{"compound": "one Li interstitial in carbon-doped oxide (SiCOH) with one in four bridges being CH2", "system": "q = +1, cell-to-cell mean", "method": "r2SCAN+rVV10 on r2SCAN geometries", "remark": "not checked against measurements; the glass is a bond-switching model", "energy barrier to migrate 10 Å from the most stable site [eV]": 0.66}
{"compound": "added Mg atom in a-In2O3", "system": "q = +2, cell-to-cell mean", "method": "r2SCAN+rVV10 on r2SCAN geometries", "remark": "not checked against measurements; a learned potential made the glass", "energy barrier to migrate 10 Å from the most stable site [eV]": 2.04}
{"compound": "an extra Ba atom in amorphous Si3N4", "system": "charge 0, mean over cells", "method": "r2SCAN", "remark": "not checked against measurements; a learned potential made the glass; the guest binds to a flaw of the glass in some cells; a lower path may be missing", "energy barrier to migrate 10 Å from the most stable site [eV]": 8.09}
{"compound": "added Al atom in a-HfO2", "system": "q = +1, cell-to-cell mean", "method": "DD-PBE0 on r2SCAN geometries", "remark": "not checked against measurements; a learned potential made the glass; charge or spin leaves the guest in some cells; may be too low, as a lower state was found; a lower path may be missing", "energy barrier to migrate 10 Å from the most stable site [eV]": 3.81}
{"compound": "added Cu atom in a-In2O3", "system": "q = +2, cell-to-cell mean", "method": "DD-PBE0 on r2SCAN geometries", "remark": "not checked against measurements; a learned potential made the glass", "energy barrier to migrate 10 Å from the most stable site [eV]": 2.03}
{"compound": "an extra Mo atom in fluorosilicate glass (SiOF) with 7% F", "system": "charge +1, mean over cells", "method": "r2SCAN", "remark": "not checked against measurements; the glass is a bond-switching model", "energy barrier to migrate 10 Å from the most stable site [eV]": 0.64}
{"compound": "additional Ga atom in organosilicate glass (SiCOH) containing one CH3 group for every three Si", "system": "q = +1, cell-to-cell mean", "method": "r2SCAN+rVV10 on r2SCAN geometries", "remark": "not checked against measurements; the glass is a bond-switching model", "energy barrier to migrate 10 Å from the most stable site [eV]": 0.52}
{"compound": "interstitial Zn in a bond-switching model of normal-density amorphous SiO2", "system": "q = 0, cell-to-cell mean", "method": "HSE06 on r2SCAN geometries", "remark": "not checked against measurements; the glass is a bond-switching model", "energy barrier to migrate 10 Å from the most stable site [eV]": 1.17}
{"compound": "added Al atom in a-Al2SiO5", "system": "q = 0, cell-to-cell mean", "method": "DD-PBE0 on r2SCAN geometries", "remark": "not checked against measurements; a learned potential made the glass; a lower path may be missing", "energy barrier to migrate 10 Å from the most stable site [eV]": 3.04}
{"compound": "extra Cu atom in amorphous phosphosilicate with eight Si per P", "system": "q = 0, cell-to-cell mean", "method": "r2SCAN", "remark": "not checked against measurements; the glass is a bond-switching model", "energy barrier to migrate 10 Å from the most stable site [eV]": 1.24}
{"compound": "added Ca atom in a-Ta2O5", "system": "q = +2, cell-to-cell mean", "method": "r2SCAN+rVV10 on r2SCAN geometries", "remark": "not checked against measurements; a learned potential made the glass", "energy barrier to migrate 10 Å from the most stable site [eV]": 2.60}
{"compound": "added Al atom in a-HfSiO4", "system": "q = +3, cell-to-cell mean", "method": "HSE06 on r2SCAN geometries", "remark": "not checked against measurements; a learned potential made the glass", "energy barrier to migrate 10 Å from the most stable site [eV]": 3.21}